Calculated properties

With r2SCAN, we obtain for Hf6C4As [Cmcm, no. 63] a formation enthalpy of -1.1 eV per atom.

Calculations on a random substitutional alloy of MnPd0.25Ni0.75 [P4/mmm, no. 123] with r2SCAN yield a formation enthalpy of -0.3 eV per atom.

With r²SCAN+rVV10, we obtain for PdBrCl [P21/c, no. 14] a formation enthalpy of -0.5 eV per atom.

Calculations on a random substitutional alloy of Ba3V1.5Nb0.5O8 [R-3m, no. 166] with r2SCAN yield a formation enthalpy of -3.1 eV per atom.